First-principles data

According to LDA, Si substituting for Sb (next to 6 Se) in a sheet of Sb2Se2Te (under -1.6% of biaxial strain in its plane, 25% Si) (remark: doubtful) has a work function Φ of 5.22 eV.
According to PBEsol, Co₃NiAg₄Cu₈ (No. 156) has a N(E) within ~0.4 eV of E_F of 0.741 states/eV per atom, a spin polarization around the Fermi energy of -50.44 %, a largest local magnetic moment (spin contribution) of 1.664 μB and an energy of mixing ΔE_mix (reference states: CoAgCu₂ and NiAgCu₂, both in space group P3m1) of 6.601 meV per atom.
At the MACE-MPA-0 (machine-learned potential) level, a (1 0 1) slab of bct In (thickness t = 16.2 Å) (remark: doubtful) shows a surface energy of 0.31 J/m^2. As measured, In (I4/mmm) has a mean surface energy of 0.674 J/m² (high temperature, near melting point).
At the AM05 level, the neutral Hᵢ defect in K₂RuMoO₆ (No. 123) (relative to the pure elements, supercell of 30 atoms) (remark: doubtful: it includes the strain energy of another functional's geometry) shows a formation energy E_f of -0.27 eV.
According to PBEsol, HfTi₃O₈ (No. 8) has a calculated largest energy gap near the Fermi level of 1.999 eV and a calculated E_LUMO − E_HOMO of 1.999 eV.
According to PBEsol, the neutral Arᵢ defect in wurtzite HgS (supercell size: 36 atoms) has a calculated E_LUMO − E_HOMO of 0.000 eV.
At the r2SCAN level, H₅As₂PO₁₀ (No. 2) (remark: doubtful: it includes the strain energy of another functional's geometry) shows an energy of mixing ΔE_mix (reference states: H₅As₃O₁₀ and H₅P₃O₁₀, both in space group P1̄) of 52.81 meV per atom.
According to PBE+D3(BJ), a 2D form of Bi₃Se₄ (No. 166) (2-layer stack) has a cleavage energy of 0.40 J/m^2.